Within the study of doping limits (r²SCAN+rVV10, against HSE06's band edges), rhombohedral Ac3CsS2Sb2 (R-3m) is found to have a p-type doping limit above the valence-band top of 0.13 eV and a n-type doping limit below the conduction-band bottom of -0.83 eV.
Within DFT-r2SCAN, a (0 1 -1) slab of triclinic HgI12Mg2Sn3 (P-1) is found to have a surface energy of 0.08 J/m2.
Within DFT-r2SCAN, orthorhombic CoHoSn (Pnma) is found to have a formation energy of -0.51 eV/atom.
Within r²SCAN+rVV10, trigonal CdCl2 (P-3m1) is found to have an electrons' distance to the next band at their edge of 2.68 eV, a holes' least distance to the next band, among the states near their edge of 0.00 eV, a hole mass in the lightest direction of 1.97 mₑ, a hole mass in the heaviest direction of 2.56 mₑ, a distance from the holes' edge to the other spin's of 0.00 eV and a holes' distance to the next band at their edge of 0.00 eV.
orthorhombic O9Ti3Y2 (Pnma) was studied in DFT-r2SCAN, where its formation energy equals -3.55 eV/atom.
triclinic AuBi7Cl48K24 (P-1) was studied in HSEsol, where its formation energy equals -1.68 eV/atom.
Within DFT-HSE06, orthorhombic HfMg2Te4 (Cmmm) is found to have a calculated least direct gap of 0.90 eV.
Within DFT-r2SCAN, orthorhombic B3Mn6Mo2Si2 (Pmmn) is found to have a formation energy of -0.35 eV/atom.
Within DFT-r2SCAN, rhombohedral Be8Cu2PtZn (R3m) is found to have a calculated band gap of 0.00 eV.
triclinic Fe11O32P8Ti (P-1) (carriers: electrons) was studied in HSE06 with spin-orbit coupling where it matters, at 300 K (remark: without spin-orbit coupling), where its density-of-states mass of the electrons in HSE06 equals 5.39 mₑ.
Within r²SCAN+rVV10, a (1 0 1) slab of tetragonal Be4HgTe5 (I-4m2) is found to have a surface energy of 0.52 J/m2.
Li2PdS (F-43m) was studied in DFT-r2SCAN, where its density equals 4.78 g/cm³, its energy above competing phases equals 395 meV/atom and its cohesive energy equals 3.28 eV/atom.
Within r²SCAN+U, the (11-21) surface of BaMnO2 (P3121) (remark: may be polar) is found to have a surface energy of 0.91 J/m2.
orthorhombic Cd3Se2Te (Imm2) was studied in DFT-HSE06, where its volume equals 31.0 Å³/atom.
Within DFT-r2SCAN, orthorhombic K2O3V (Cmce) is found to have a volume of 17.3 Å³/atom.
Within DFT-r2SCAN, a (0 0 1) slab of tetragonal AlNi5P (P4/mmm) (spin-restricted) is found to have a surface energy of 2.23 J/m2.
hexagonal H6Pr4Se15Th6 (P-6) was studied in DFT-r2SCAN, where its volume equals 22.3 Å³/atom.
A (1 1 1) slab of orthorhombic B2NiSc (Cmcm) (spin-restricted) was studied in DFT-r2SCAN, where its surface energy equals 2.43 J/m2.
A neutral zirconium vacancy in orthorhombic In4Pt2Zr5 (Pnma) (in the zirconium-rich limit) was studied in DFT-r2SCAN, where its formation energy equals 1.27 eV.
orthorhombic Li2Se3Si (Cmc21) was studied in DFT-HSE06, where its calculated least direct gap equals 3.25 eV and its calculated band gap with spin-orbit coupling equals 3.16 eV.
Within HSEsol, triclinic Ba24I29LiSb6 (P1) is found to have a formation energy of -1.78 eV/atom.
Within DFT-r2SCAN, Ir3O7 (P-1) is found to have a shear modulus of 77 GPa and a Young's modulus of 202 GPa.
cubic BH10Li4N3 (I213) was studied in DFT-HSE06, where its calculated least direct gap equals 5.30 eV.
Within DFT-r2SCAN, RbTlIn6Ga4O16 (P2/m) is found to have a volume of 12.6 Å³/atom.